SiH3Cl adsorbed on Ru/Si-terminated CsCl-type RuSi(110) precovered with 2.1 tmm per nm², 0.97 nm² cell, tmm: trimethylenemethane | r2SCAN+rVV10//rev-vdW-DF2 (remark: the same calculation in rev-vdW-DF2 missed its lab check on clean surfaces; it may split as it lands) | adsorption energy (negative if bound) -1.93 eV